Calculated properties

Crystal	Space group	Case	Theory	Remark	Result
PdNi	-	(001) slab, film thickness ~9 Å, {311}-oriented with respect to the parent cubic axes	r²SCAN	-	density of states N(E) averaged over approximately E_F ± 0.2 eV 0.865 states/eV per atom; spin polarization near the Fermi level -69.00 %; highest spin magnetic moment among all atomic sites 0.974 Bohr magnetons
tetragonal MnFe2Co3	#123	(101) surface, thickness t = 10.7 Å	r²SCAN	-	density of states N(E) averaged over approximately E_F ± 0.2 eV 0.271 states/eV per atom; highest spin magnetic moment among all atomic sites 3.916 Bohr magnetons
orthorhombic MnFe4	#69	(010) surface, thickness t = 3.9 Å	PBEsol	doubtful	total magnetic moment per atom 1.77 Bohr magnetons per atom
monoclinic InAl7P4As4	#6	-	PBEsol+D3(BJ)	-	calculated width of the largest electronic gap close to E_F 1.490 eV; calculated occupied-unoccupied gap 1.490 eV
tetragonal LiMgBN2	#119	-	PBEsol	-	formation energy -0.95 eV atom⁻¹
rhombohedral MnIn2SnO6	#148	Sn_In^{×} defect, 30-atom supercell	vdW-DF2	not the ground state	density of states N(E) averaged over approximately E_F ± 0.4 eV 0.054 states/eV per atom; spin polarization near the Fermi level -12.54 %; net spin magnetic moment per cell 14.89 Bohr magnetons; highest spin magnetic moment among all atomic sites 4.452 Bohr magnetons
L12 VCo3	-	Re_V defect, 1 out of 8	HSE06	-	substitution energy 1.46 eV
monoclinic CsPdBr3	#12	(010) surface, thickness t = 10.7 Å	PBEsol	-	calculated band gap 1.46 eV